Computed values

Compound	Theory	Result
V monomer on monolayer WS2	r2SCAN+rVV10	nearest-neighbour distance to S at the saddle point for the most facile hop 2.37 Å; vertical distance above the clean surface's outermost atom at the saddle of the minimum-barrier hop 1.69 Å; QTAIM (Bader) charge at the saddle point of the lowest-barrier hop 0.72 e; unsigned Hirshfeld spin moment of the adatom in the transition state for the easiest hop 3.77 μ_B
a single Pd adatom on monolayer 1T-SnS2	r2SCAN+rVV10	shortest distance to an S atom at the most stable adsorption site 2.33 Å; Δz from the clean surface's topmost atom, at the most stable binding site 0.22 Å; Bader charge in the ground-state adsorption site 0.08 e; absolute Hirshfeld spin moment of the adatom at its most stable site 0.00 μ_B